DFT results

(11-20)-oriented As2Ga5N2Sb surface (space group R3m, No. 160), film thickness 3.7 Å; r2SCAN+D3(BJ); ionization potential (IP): 5.54 eV
Sc4ZrCu5 (space group P4/mmm), neutral Zr-on-Sc antisite (site 1 of 2), 40-atom cell, from the pure elements; PBEsol; formation enthalpy: 0.22 eV
tantalum digermanide (TaGe2) (space group P3_212, No. 153), substitutional Si impurity at the Ge site (SiGe), substitution level 1/18; BLYP (remark: doubtful: it includes the strain energy of another functional's geometry); energy of substitution: -0.24 eV
CuGa5Ti4 (space group P4/m, No. 83); HSE06; density of states within about 0.2 eV of the Fermi energy: 0.443 states/eV per atom
(100)-oriented AgPSe surface (space group Pnma, No. 62), film thickness 18.4 Å; MS-PBEl (remark: doubtful: it includes the strain energy of another functional's geometry); E_surf: 0.09 J m-2
IrRhP4 (space group Pc); WC (remark: doubtful: it includes the strain energy of another functional's geometry); ΔH_mix relative to RhP2 (P21/c) and IrP2 (P21/c): -0.907 meV atom⁻¹
B2BaO6Sc (space group R-3, No. 148), substitutional Ge impurity at the B site (GeB), substitution level 1/8; r2SCAN; density of states within about 0.4 eV of the Fermi energy: 0.401 states/eV per atom
Ni3Pt (space group P6_3/mmc, No. 194); MACE-MPA-0 (machine-learned potential); stiffness matrix element C44: 61.29 GPa; Poisson's ratio (Hill): 0.338; aggregate compressional wave velocity VP: 4.928 km/s; transverse wave speed cT in a polycrystalline solid: 2.440 km/s; elastic Debye temperature θD: 354.1 K